crystal  method  remark  thermochemical threshold energy at 0 K [eV]
AlCl⁺ formation from gas-phase AlHCl (e⁻ + AlHCl → AlCl⁺ + H + 2e⁻)  B2GP-PLYP-D3(BJ)//ωB97X-D3(BJ)  not checked against measurements  10.60
formation of the NH3⁺ fragment ion via e⁻ + Cu(NH3) → Cu + NH3⁺ + 2e⁻ in the gas phase  B2GP-PLYP-D3(BJ)//ωB97X-D3(BJ)  not checked against measurements  10.57